Computed values

vacant O site near the boundary between non-crystalline HfO2 and non-crystalline In2O3 (5.5 Å into the amorphous HfO2 from interface 2, at a site bonded to 4 Hf) was studied in HISS (remark: one site in one model; shallow levels aren't counted; a lower structure may be missing), where its stable defect charge from VBM to CBM of amorphous In2O3 equals 2 e.